{"formula": "KAg5Cl6", "sg": "#12", "xc": "HSE06", "calculated band gap Eg [eV]": 3.0}
{"formula": "Cs2SeBr4", "sg": "#139", "xc": "HSE06", "calculated band gap Eg [eV]": 2.9}
{"formula": "Rb3CrCl6", "sg": "#167", "xc": "HSE06", "calculated band gap Eg [eV]": 4.2}
{"formula": "Li4Cu3O6", "sg": "#8", "xc": "HSE06", "calculated band gap Eg [eV]": 0.4}
{"formula": "Pb3Si2B6O16", "sg": "#2", "xc": "HSE06", "calculated band gap Eg [eV]": 5.3}
{"formula": "CoPt2Ge4", "sg": "C2/m", "xc": "r²SCAN", "calculated band gap Eg [eV]": 0.0}
{"formula": "Rb4YbI6", "sg": "#167", "xc": "HSE06", "calculated band gap Eg [eV]": 3.1}
{"formula": "C2H15MgNO11S", "sg": "P-1", "xc": "HSE06", "calculated band gap Eg [eV]": 7.3}
{"formula": "magnesium sulphide", "sg": "#176", "xc": "HSE06", "calculated band gap Eg [eV]": 4.7}
{"formula": "hexagonal K3Bi", "sg": "P63/mmc", "xc": "HSE06", "calculated band gap Eg [eV]": 0.5}
{"formula": "manganese monoantimonide", "sg": "#51", "xc": "r²SCAN", "calculated band gap Eg [eV]": 0.0}
{"formula": "MgCdZn2O4", "sg": "#121", "xc": "HSE06", "calculated band gap Eg [eV]": 2.5}
{"formula": "Ni3SnS4", "sg": "#5", "xc": "HSE06", "calculated band gap Eg [eV]": 1.1}
{"formula": "LiEuH3", "sg": "#221", "xc": "HSE06", "calculated band gap Eg [eV]": 0.7}
{"formula": "Ba2SrCa3Te6", "sg": "#12", "xc": "r2SCAN+rVV10", "calculated band gap Eg [eV]": 1.8}
{"formula": "ScTa4C5", "sg": "#166", "xc": "r²SCAN", "calculated band gap Eg [eV]": 0.0}
{"formula": "Sc7Cl12", "sg": "#146", "xc": "HSE06", "calculated band gap Eg [eV]": 1.4}
{"formula": "In2ZrF6", "sg": "#164", "xc": "HSE06", "calculated band gap Eg [eV]": 1.7}
{"formula": "Sc2RuSn", "sg": "#123", "xc": "HSE06", "calculated band gap Eg [eV]": 0.0}
{"formula": "Y6Ir2Ge", "sg": "#71", "xc": "r²SCAN", "calculated band gap Eg [eV]": 0.0}
{"formula": "KV2SbO8", "sg": "C2/m", "xc": "HSE06", "calculated band gap Eg [eV]": 4.3}
{"formula": "Cu3Co(PO4)4", "sg": "#6", "xc": "HSE06", "calculated band gap Eg [eV]": 1.3}
{"formula": "LiDyO2", "sg": "#14", "xc": "HSE06", "remark": "4f levels left out", "calculated band gap Eg [eV]": 5.6}
{"formula": "Rb2LiFeCl6", "sg": "#225", "xc": "HSE06", "calculated band gap Eg [eV]": 2.9}
{"formula": "BaMgSbF7", "sg": "P21/c", "xc": "HSE06", "calculated band gap Eg [eV]": 6.2}
{"formula": "CsEuSiS4", "sg": "#19", "xc": "HSE06", "calculated band gap Eg [eV]": 1.1}
{"formula": "ScHfFeCu", "sg": "P4mm", "xc": "r²SCAN", "calculated band gap Eg [eV]": 0.0}
{"formula": "PtUSe4", "sg": "#10", "xc": "HSE06", "calculated band gap Eg [eV]": 0.7}
{"formula": "CuInTiTe3", "sg": "#63", "xc": "r2SCAN+rVV10", "calculated band gap Eg [eV]": 0.0}
{"formula": "RbCaYCl6", "sg": "#163", "xc": "HSE06", "calculated band gap Eg [eV]": 6.9}
{"formula": "Rb3AgGe4", "sg": "#59", "xc": "HSE06", "calculated band gap Eg [eV]": 1.4}
{"formula": "Cd2AsBr", "sg": "I-42d", "xc": "HSE06", "calculated band gap Eg [eV]": 1.4}